Computed values

rhombohedral MoNa2Br6 (space group R-3), -1.5% [11-20] uniaxial strain | r2SCAN meta-GGA | net magnetic moment 0.2 μB/atom
Ca3Hf2ZrBi6 (space group C2/m) | r2SCAN meta-GGA | density of states within about 0.4 eV of the Fermi level 0.242 states/eV per atom | highest zone-centre vibration of the computed cell 178.8 cm⁻¹ | energy of mixing from CaZrBi2 and CaHfBi2 in the R-3m structure -0.005 meV/atom
monoclinic Hg3ZnTeSe3 (space group Cm) | Stillinger-Weber (force field) | bulk modulus 54 GPa
cubic SnAg2Ca (space group Fm-3m) | GGA-PBEsol | formation energy -0.4 eV/atom